Simulation summary

Crystal & Space group & System & Method & Remark & Result \\
\hline
Sr2PbB3P3O15 & C2 & +3% uniaxial strain along [100] & DFT (PBEsol) & doubtful & hole mass (harmonic mean over directions) 1.609 m_e \\
KGaBr6 & P1 & - & SCAN & doubtful & hole mass (harmonic mean over directions) 3.654 m_e \\
KGaGeO4 & I-4 & - & PBEsol+D3 & doubtful & hole mass (harmonic mean over directions) 3.655 m_e \\
ZrGeO4 & P21/c & - & r2SCAN meta-GGA & - & hole mass (harmonic mean over directions) 1.929 m_e \\
Ca$_{2}$SnO$_{4}$ & Pbam, No. 55 & +3% isotropic strain within the (010) plane & r2SCAN meta-GGA & doubtful & hole mass (harmonic mean over directions) 2.065 m_e \\
C$_{6}$H$_{4}$Br$_{2}$O$_{2}$S & Pc, No. 7 & +2% equibiaxial strain in (001), other strain components zero & r²SCAN+D3(BJ) & - & hole mass (harmonic mean over directions) 6.087 m_e; energy relative to the unstrained cell 0.597 meV/atom; mean in-plane stress, positive in tension 0.339 GPa \\
Sn$_{3}$Pb$_{3}$STe$_{5}$ & Cm, No. 8 & - & r2SCAN meta-GGA & - & hole mass (harmonic mean over directions) 0.143 m_e \\
Pb$_{7}$STe$_{6}$ & C2/m, No. 12 & +1% isotropic strain within the (001) plane & r2SCAN meta-GGA & doubtful & hole mass (harmonic mean over directions) 0.140 m_e \\
Be$_{2}$Si$_{2}$BiAs$_{3}$ & C2, No. 5 & - & mTASK & - & hole mass (harmonic mean over directions) 0.215 m_e; median energy of the optical transitions 5.272 eV \\
C$_{2}$H$_{12}$Ga$_{2}$N$_{2}$ & P2$_{1}$/c, No. 14 & pressure: 8 GPa & TM & - & hole mass (harmonic mean over directions) 1.459 m_e \\
SiCl3 & R-3 & -2.4% biaxial strain in the (0001) plane, other dimensions held & optB88-vdW & - & hole mass (harmonic mean over directions) 2.027 m_e; energy relative to the unstrained cell 4.265 meV/atom; mean in-plane stress, positive in tension -1.148 GPa \\
Si2CN4 & Aea2 & -1.5% biaxial strain in the (010) plane & WC & - & hole mass (harmonic mean over directions) 2.101 m_e \\
Sb$_{2}$SO$_{6}$ & Ccce, No. 68 & same cell size and shape as Sb$_{2}$SeO$_{6}$ & SCAN & - & hole mass (harmonic mean over directions) 1.351 m_e; median energy of the optical transitions 6.093 eV \\
α-quartz GeO$_{2}$ & P3$_{1}$21, No. 152 & under uniaxial strain of -3% in the [0001] direction & MGGAC & doubtful & hole mass (harmonic mean over directions) 3.527 m_e \\
TiSeO & P3$_{1}$, No. 144 & - & r2SCAN meta-GGA & doubtful & hole mass (harmonic mean over directions) 1.516 m_e \\
AgAuCl$_{4}$ & C2/m, No. 12 & - & r²SCAN+D3(BJ) & doubtful & hole mass (harmonic mean over directions) 1.385 m_e \\
BiY2FeO6 & R3 & - & DFT (PBEsol) & not the ground state & hole mass (harmonic mean over directions) 1.761 m_e; shear modulus (Hill average) 47.06 GPa; Young's modulus (Hill average) 126.8 GPa; elastic constant C11 243.8 GPa; elastic constant C12 138.3 GPa; elastic constant C13 102.8 GPa \\
C$_{6}$H$_{16}$I$_{2}$N$_{2}$Pd & C2/c, No. 15 & pressure: 2 GPa & rVV10 & doubtful & hole mass (harmonic mean over directions) 1.790 m_e \\
Sr$_{2}$CaBN$_{3}$ & P4/mmm, No. 123 & - & DFT (PBEsol) & doubtful & hole mass (harmonic mean over directions) 0.621 m_e \\
C6H6B2F2O4 & P-1 & - & HSE06+D3 & doubtful & hole mass (harmonic mean over directions) 3.781 m_e \\
AgAlS$_{2}$ & P3m1, No. 156 & applied [1$\bar{1}$00]–[0001] shear of +3% & TASK & - & hole mass (harmonic mean over directions) 0.763 m_e \\
Na2CdCl4 & C2/m & - & PBEsol+D3(BJ) & doubtful & hole mass (harmonic mean over directions) 0.961 m_e \\
SrPb2SnTe4 & P4/mmm & +1.5% shear strain between [110] and [001] & r2SCAN meta-GGA & - & hole mass (harmonic mean over directions) 0.174 m_e; energy relative to the unstrained cell 0.319 meV/atom; shear stress 0.197 GPa \\
Cu$_{2}$HgSiS$_{2}$TeSe & P1, No. 1 & -1.5% isotropic strain within the (001) plane & r2SCAN meta-GGA & doubtful & hole mass (harmonic mean over directions) 0.276 m_e \\
GaBr2 & Cm & - & rev-vdW-DF2 & - & hole mass (harmonic mean over directions) 0.717 m_e \\
Ba$_{3}$PbO$_{4}$ & Cmmm, No. 65 & - & DFT (PBEsol) & - & hole mass (harmonic mean over directions) 0.677 m_e; shear modulus (Hill average) 38.10 GPa; Young's modulus (Hill average) 99.13 GPa; Poisson's ratio (Hill average) 0.301; longitudinal speed of sound in a polycrystal 4.320 km/s \\
HfO$_{2}$ & P3$_{1}$21, No. 152 & - & DFT (PBEsol) & doubtful & hole mass (harmonic mean over directions) 1.980 m_e \\
defect chalcopyrite HgGa$_{2}$Se$_{4}$ & I$\bar{4}$, No. 82 & under uniaxial strain of +2% in the [001] direction & DFT-LDA & - & hole mass (harmonic mean over directions) 0.219 m_e \\
LiSb3O4F2 & Amm2 & - & r2SCAN meta-GGA & doubtful: two programs disagree under PBEsol & hole mass (harmonic mean over directions) 2.184 m_e \\
ZnCN$_{2}$ & R$\bar{3}$m, No. 166 & - & WC & doubtful & hole mass (harmonic mean over directions) 0.879 m_e \\
Ti4IrRh3As4 & P-43m & on the lattice of Hf4IrRh3As4 & vdW-DF-cx & - & hole mass (harmonic mean over directions) 0.468 m_e \\
C$_{4}$O$_{2}$S$_{4}$ & P2$_{1}$/c, No. 14 & - & r²SCAN+D3(BJ)-ATM & - & hole mass (harmonic mean over directions) 3.452 m_e \\